Computed values

[LDA] 2H-WTe2: shear modulus (VRH average) = 43.39 GPa, Hill-averaged Young's modulus = 102.8 GPa, C11 = 153.1 GPa, C12 = 31.94 GPa, C13 = 19.27 GPa; vs experimental value: WTe2 (Pmn21): Young's modulus = 149.1 GPa (monolayer)